Computed values

orthorhombic Ge1 Si11 (C222, No. 21), Bi-on-Ge substitution, substituted fraction x = 1/4 | r2SCAN+rVV10 | computed largest spacing between adjacent energy levels near the Fermi level: 0.557 eV | computed energy separation between the highest filled and lowest empty states: 0.000 eV
wurtzite-stannite Cu2CdSiSe4, C-on-Se substitution (site 2 of 3), substituted fraction x = 1/16 | r2SCAN+D3(BJ) (remark: doubtful) | computed largest spacing between adjacent energy levels near the Fermi level: 0.883 eV